{"formula": "Zn6Te5Se", "sg": "C2/m", "xc": "DFT-PBEsol", "bulk modulus B0 [GPa]": 65}
{"formula": "Ti6InSn", "sg": "Pmm2", "xc": "DFT-HSE06", "remark": "doubtful: it includes the strain energy of another functional's geometry", "E_f [eV per atom]": -0.23}
{"formula": "Li2ScRuO6", "sg": "Fm-3m", "xc": "DFT-PBEsol", "electronic density of states near the Fermi level (within about 0.2 eV) [states/eV per atom]": 0.313}
{"formula": "C3H5N3O8", "sg": "Cmc21", "case": "at 4 GPa", "xc": "MACE-MPA-0+D3(BJ) (machine-learned potential)", "remark": "without LO-TO splitting", "highest optical phonon frequency at Γ [cm^-1]": 3196}